Computed values

Calculations on the (010) surface of Sr4O3F2 in C2/m (7.2 Å film) with HSEsol yield a VBM depth below vacuum of 4.28 eV.

Calculations on the Ti$_{5}$Zn$_{4}$Al (110) surface in P4/mmm (film thickness 7.9 Å) with DFT (PBEsol) yield an electronic DOS in a window of about ±0.2 eV centered on the Fermi energy of 1.129 states/eV per atom, a degree of spin polarisation around E$_{F}$ of -1.46 % and a highest spin moment of any atom of 0.942 Bohr magnetons.

Calculations on Nb substituting for Cr in CrIr3 in Pm-3m (1 in 8) with r2SCAN meta-GGA yield a ΔE$_{sub}$ of -1.26 eV.

With r2SCAN+SOC, we obtain for Sr$_{2}$IrAuIn$_{4}$ in Amm2 a computed band gap of 0.00 eV.

With DFT (PBEsol), we obtain for a neutral zirconium antisite on the hafnium site in HfZrMnFe in F$\bar{4}$3m (32-atom simulation cell) an electronic DOS in a window of about ±0.4 eV centered on the Fermi energy of 0.988 states/eV per atom, a degree of spin polarisation around E$_{F}$ of -22.27 %, a net magnetic moment of the simulation cell (spin only) of 3.27 Bohr magnetons and a highest spin moment of any atom of 0.339 Bohr magnetons.

Calculations on substitutional calcium on the barium site (site 2 of 2) in hexagonal BaFeO$_{3}$ (1 out of 6) with N12 (remark: doubtful: it includes the strain energy of another functional's geometry) yield a ΔE$_{sub}$ of 0.55 eV.

With vdW-DF, we obtain for Ni substituting for Au in Au2Ag7 in P-31m (25% Ni) an electronic DOS in a window of about ±0.4 eV centered on the Fermi energy of 0.363 states/eV per atom.

Calculations on the Mg$_{2}$ZnN$_{2}$ (110) surface in I4/mmm (film thickness 13.3 Å) with HSE06 hybrid DFT yield an E$_{surf}$ of 0.62 J m-2.